DFT results

formula  space group  case  functional  remark  isotropic HFC a_iso for cobalt-59 [MHz]  axial part (A∥ − A_iso)/2 of the ⁵⁹Co hyperfine coupling [MHz]
hafnium(IV) silicate  I4_1/amd  cobalt at the hafnium position, charge -2, spin 3/2, about Cs symmetry, nucleus: Co with 6 O at 2.05 to 2.33 Å, part of the defect and with the most spin  PBEsol on HSE06 geometries  transition-metal guests' couplings missed their lab check; the orbital term is left out, and may be large  -146  -18.1
monoclinic zirconium(IV) oxide  P2_1/c  cobalt at the zirconium position, charge +2, spin 5/2, about C1 symmetry, nucleus: Co with 6 O at 1.73 to 2.18 Å, part of the defect and with the most spin  PBEsol on HSE06 geometries  transition-metal guests' couplings missed their lab check; a lower, rearranged state exists; the ground state is unsure; another electronic state than HSE06's; the orbital term is left out, and may be large  -56.7  -14.1